At the DFT (PBE) level, Ba₂O₉PbTi₃ (P3m1) shows a mass density of 6.400 g cm⁻³, an average distance from each atom to its closest neighbor of 2.042 angstrom, an a-axis length of 5.711 angstrom, a cell length c of 7.068 angstrom, a mean nearest-neighbour (NN) distance of barium for a coordination number of 12 of 2.872 angstrom and a mean nearest-neighbour (NN) distance of lead for a coordination number of 12 of 2.875 angstrom.
At the HSE06 hybrid DFT level, the AlGaNP (11-20) surface (P3m1) (8.6 Å film) shows a computed energy gap of 2.1 eV.
At the r2SCAN meta-GGA level, the Si₂TiZr (0 1 0) surface (P2₁/m) (5.5 Å film) (remark: doubtful: it includes the strain energy of another functional's geometry) shows a γ_surf of 1.9 J/m2.
According to DFT-LDA, AlB2-type B₂Zr (P6/mmm) has a mean density of states in a window of roughly ±0.2 eV centred on EF of 0.101 states/eV per atom.
When O3Y2 (cubic, Ia-3) is measured, the band gap is 5.6 eV. According to revPBE, A-type O₃Y₂ (P-3m1) has a computed energy gap of 4.3 eV.
According to PBE+U, the CrF₂ (0 1 0) surface (P2₁/c) (9.3 Å film) has a maximum site-projected spin moment of 3.840 μB.
At the HSEsol level, the 4H-CSi (10-10) surface (P6₃mc) (5.4 Å film, hydrogen-capped) shows a conduction band minimum below the vacuum level of 1.6 eV.
At the revTPSS level, a neutral Cu vacancy in Ti2CuAl (Cmmm) (32-atom cell) shows a mean density of states in a window of roughly ±0.4 eV centred on EF of 1.002 states/eV per atom.
According to PET-OMat-S (machine-learned potential), AlMoSi (P3₂12) has an E_form of -0.4 eV per atom.
According to DFT (PBE), the (110) surface of RuIrGaAl (P4mm) (8.5 Å film) has a work function of 4.8 eV.
At the r2SCAN meta-GGA level, GeMg₂O₆Ti (R3) shows a computed maximum bandgap in the neighbourhood of the Fermi energy of 3.732 eV and a computed highest occupied to lowest unoccupied eigenvalue gap of 3.732 eV.
At the SCAN level, Sn3SiGe (Pm) shows a computed energy gap of 0.0 eV.
According to DFT (PBE), SSeTeZn₃ (P3m1) has a θD from elastic constants of 265.9 K.
At the DFT-LDA level, a freestanding sheet of Pb₂S₅SeSn₂ (remark: doubtful) shows a work function of 6.3 eV.
According to r²SCAN+D3(BJ), a freestanding sheet of MgO₆Sn₅ (Pmm2) (1 layer) (remark: doubtful) has a conduction band minimum below the vacuum level of 2.6 eV.
At the DFT-LDA level, As₃P (R-3m) shows a c44 of 64.24 GPa, an enthalpy of mixing ΔH_mix with respect to pure R-3m arsenic and R-3m phosphorus of 32.86 meV/atom, an isotropic Poisson ratio (VRH) of 0.208, a polycrystalline P-wave velocity of 4.771 km s⁻¹, a transverse elastic wave velocity in the polycrystal of 2.897 km s⁻¹ and a θD from elastic constants of 354.9 K.
According to DFT (PBE), the LaNiSi₂ (0 0 1) surface (Cmcm) (8.2 Å film) has a γ_surf of 1.3 J/m2.
At the LAK level, the (0 1 0) face of scotlandite (O₃PbS) (10.8 Å film) shows a conduction band minimum below the vacuum level of 2.9 eV.
At the DFT (PBE) level, the Ni₃Sb₂Sn₂ (0 0 1) surface (C2/m) (15.1 Å film) (remark: doubtful: it includes the strain energy of another functional's geometry) shows a γ_surf of 0.6 J/m2.
According to DFT-LDA, WMoSe2Te2 (P3m1) has a computed maximum bandgap in the neighbourhood of the Fermi energy of 0.399 eV and a computed highest occupied to lowest unoccupied eigenvalue gap of 0.399 eV.
According to DFT (PBEsol), Cd₄S₂Se₃Zn (Cm) has a mass density of 5.345 g cm⁻³, an average distance from each atom to its closest neighbor of 2.487 angstrom, an a-axis length of 13.83 angstrom, a b of 4.133 angstrom, a cell length c of 10.21 angstrom and a conventional-cell β of 119.7 °.
At the DFT (PBE) level, Sn substituting for Bi in Au4PbBi (I-4m2) (under -0.8% of biaxial strain in the (001) plane, 1 in 4) shows an a-axis length of 5.697 angstrom, a cell length c of 8.116 angstrom, an average of the 16 shortest interatomic distances from the doping site of 3.376 angstrom and a per-atom volume change ΔV/V0 of -0.380 %.
At the DFT (PBE) level, a substitutional aluminum impurity at the tin site in Ge₆SiSn (P3m1) (1 in 4) (remark: doubtful: it includes the strain energy of another functional's geometry) shows a ΔE_sub of -0.3 eV.
At the DFT (PBEsol) level, the C₃NTi₄ (11-20) surface (R-3m) (6.0 Å film) shows a γ_surf of 3.7 J/m2.
According to r2SCAN meta-GGA, a neutral molybdenum vacancy (site 1 of 2) in AsMo (P6₃/mmc) (32-atom cell) has a mean density of states in a window of roughly ±0.4 eV centred on EF of 0.471 states/eV per atom.
According to PBEsol0, a neutral S vacancy in ReSTe (I-4m2) (24-atom cell) (remark: doubtful: the moment doesn't fit the electron count, so bands are partly filled on this k-mesh) has a computed highest occupied to lowest unoccupied eigenvalue gap of 0.000 eV, a total spin moment ms of the cell of 0.500 μB and a maximum site-projected spin moment of 0.696 μB.
According to DFT (PBE), a freestanding sheet of I-Cu₂S₄W (2 layers) has a conduction band minimum below the vacuum level of 4.2 eV.
At the DFT (PBE) level, the O₅Ta₂ (0 1 0) surface (Pmmn) (13.0 Å film) shows an IP of 5.4 eV.
According to WC, a freestanding sheet of Hf₂SSe₄Sn₂Te₃ (remark: doubtful) has a work function of 5.7 eV.
According to DFT-LDA, GeSi (Pmma) has a mean atomic volume of 21 Å³ per atom.
At the DFT (PBEsol) level, BGaSb₂ (R3m) shows a mean density of states in a window of roughly ±0.4 eV centred on EF of 0.087 states/eV per atom.
According to DFT (PBEsol), the B20 NiSi (0 0 1) surface (6.7 Å film) has a mean density of states in a window of roughly ±0.2 eV centred on EF of 0.377 states/eV per atom.